{"compound": "disordered RuO2 layer on Ru(0001), with 3.8 OH per nm² (a model of ruthenium's native oxide), carrying the product of O-H* + MoOF4 → O-MoOF3* + HF", "system": "reaction MoOF3* + H2 → MoHOF2* + HF, 1.57 nm² cell, gas at 10 Pa", "method": "transition-state theory on r2SCAN+rVV10", "remark": "not checked against measurements; one patch of a glass that a learned potential made", "Arrhenius activation energy at 250 °C, relative to the adsorbed state [eV]": 1.51, "log10 of the first-order pre-exponential factor for reaction of the adsorbed species in s⁻¹ at 250 °C": 10.0, "log10 of the first-order rate constant for reaction of the adsorbed species, in s⁻¹, at 250 °C": -4.5, "log10 of the reverse rate constant in s⁻¹ at 250 °C": 7.3, "Arrhenius activation energy for product desorption into the gas phase at 250 °C [eV]": 0.29, "log10 of the pre-exponential factor for product desorption in s⁻¹ at 250 °C": 15.6}
{"compound": "bare Ru(0001)", "system": "reaction CCTBA → Co2(CO)5(C6H10)* + CO* (CCTBA = dicobalt hexacarbonyl tert-butylacetylene) at a full inhibitor layer of aniline (bound by aniline → C6H6N* + ½ H2; 1.9 per nm²), 1.57 nm² cell, gas at 10 Pa", "method": "transition-state theory on rev-vdW-DF2//r2SCAN+rVV10", "remark": "not checked against measurements; from a constrained structure, not a true saddle; the top may be a constrained point on the way into the layer; with estimated vibrations", "Arrhenius activation energy at 250 °C, relative to the adsorbed state [eV]": 0.00, "log10 of the first-order rate constant for reaction of the adsorbed species, in s⁻¹, at 250 °C": 9.7, "log10 of the fraction of impinging molecules that react at 250 °C": -1.1}
{"compound": "clean (110) surface of molybdenum", "system": "reaction C9H13O3Si* + H2 → SiPh(OMe)3 + H* at a full inhibitor layer of trimethoxy(phenyl)silane (bound by SiPh(OMe)3 → SiC9H13O3* + ½ H2; 1.3 per nm²), 1.54 nm² cell, gas at 10 Pa", "method": "transition-state theory on rev-vdW-DF2//r2SCAN+rVV10", "remark": "r2SCAN+rVV10 missed its lab check on layers' densities and losses; a barrierless path may exist", "Arrhenius activation energy at 250 °C, relative to the adsorbed state [eV]": 0.32, "log10 of the first-order rate constant for reaction of the adsorbed species, in s⁻¹, at 250 °C": 9.2, "log10 of the reverse rate constant in s⁻¹ at 250 °C": 5.6, "log10 of the fraction of impinging molecules that react at 250 °C": -22.6}
{"compound": "amorphous TiO2 with 4.1 OH per nm²", "system": "reaction O-[C3H9Si]* + TiCl4 → O-TiCl3* + [C3H9Si]Cl at a full inhibitor layer of (dimethylamino)trimethylsilane (bound by SiMe3(NMe2) + H* → SiC3H9* + C2H7N; 3.4 per nm²), 1.46 nm² cell, gas at 10 Pa", "method": "transition-state theory on optB88-vdW//r2SCAN+rVV10", "remark": "not checked against measurements; one patch of a glass that a learned potential made; with estimated vibrations", "Arrhenius activation energy at 250 °C, relative to the adsorbed state [eV]": 1.37, "log10 of the first-order rate constant for reaction of the adsorbed species, in s⁻¹, at 250 °C": -0.1, "log10 of the reverse rate constant in s⁻¹ at 250 °C": 0.6, "log10 of the fraction of impinging molecules that react at 250 °C": -9.4}
{"compound": "aminated m-HfO2(001) with 3.8 bridging NH2/nm² and 3.8 bridging OH/nm²", "system": "reaction Ru(tmm)(CO)3 → Ru(tmm)(CO)2* + CO (Ru(tmm)(CO)3 = tricarbonyl(trimethylenemethane)ruthenium), 1.06 nm² cell, gas at 10 Pa", "method": "transition-state theory on ωB97M-V//r2SCAN+rVV10", "remark": "r2SCAN+rVV10 missed its lab check on sticking probabilities; a lower path may exist; a lower, reacted state exists; the slab has a lower form", "Arrhenius activation energy at 250 °C, relative to the adsorbed state [eV]": 1.49, "log10 of the first-order rate constant for reaction of the adsorbed species, in s⁻¹, at 250 °C": -0.7, "log10 of the reverse rate constant in s⁻¹ at 250 °C": 8.8, "log10 of the fraction of impinging molecules that react at 250 °C": -11.9}
{"compound": "hydroxylated m-ZrO2(-111), bridging OH coverage 4.5 nm⁻²", "system": "reaction O-H* + HfCl4 → O-HfCl3* + HCl at a full inhibitor layer of acetic acid (bound by AcOH + OH* → C2H3O2* + H2O; 4.5 per nm²), less one molecule per cell,, 1.33 nm² cell, gas at 10 Pa", "method": "transition-state theory on HSE06-D3(BJ)//r2SCAN+rVV10", "remark": "not checked against measurements; with estimated vibrations", "Arrhenius activation energy at 250 °C, relative to the adsorbed state [eV]": 0.78, "log10 of the first-order rate constant for reaction of the adsorbed species, in s⁻¹, at 250 °C": 5.6, "log10 of the reverse rate constant in s⁻¹ at 250 °C": 10.5, "Arrhenius activation energy for product desorption into the gas phase at 250 °C [eV]": 0.62, "log10[k_des(product) (s⁻¹)] at 250 °C": 9.3, "log10 of the fraction of impinging molecules that react at 250 °C": 0.0}
{"compound": "OH/H-terminated Si(100)-(2×1) (one of each per dimer, all OH on the same side of the dimer row)", "system": "reaction O-H* + MoCl5 → O-MoCl4* + HCl at a full inhibitor layer of (dimethylamino)trimethylsilane (bound by SiMe3(NMe2) + H* → SiC3H9* + C2H7N; 3.4 per nm²), less one molecule per cell,, 1.18 nm² cell, gas at 10 Pa", "method": "transition-state theory on HSE06-D3(BJ)//r2SCAN+rVV10", "remark": "not checked against measurements; an electron may have moved between the precursor and the surface; its electronic state is in doubt; with estimated vibrations", "Arrhenius activation energy at 400 °C, relative to the adsorbed state [eV]": 1.34, "log10 of the first-order rate constant for reaction of the adsorbed species, in s⁻¹, at 400 °C": 1.1}
{"compound": "bare Cu(111)", "system": "reaction [C2H3O2]* + Ru(PhEt)(Et-chd) → [C2H3O2]Ru(PhEt)* + Et-chd (Ru(PhEt)(Et-chd) = (1-ethyl-1,4-cyclohexadiene)(ethylbenzene)ruthenium) at a full inhibitor layer of acetic acid (bound by AcOH → C2H3O2* + ½ H2; 6.7 per nm²), less one molecule per cell,, 1.48 nm² cell, gas at 10 Pa", "method": "transition-state theory on r2SCAN+rVV10", "remark": "not checked against measurements; from a constrained structure, not a true saddle; the products lie above the transition state; with estimated vibrations", "Arrhenius activation energy at 250 °C, relative to the adsorbed state [eV]": 1.42, "log10 of the first-order pre-exponential factor for reaction of the adsorbed species in s⁻¹ at 250 °C": 15.9, "log10 of the first-order rate constant for reaction of the adsorbed species, in s⁻¹, at 250 °C": 2.2, "log10 of the fraction of impinging molecules that react at 250 °C": -15.5}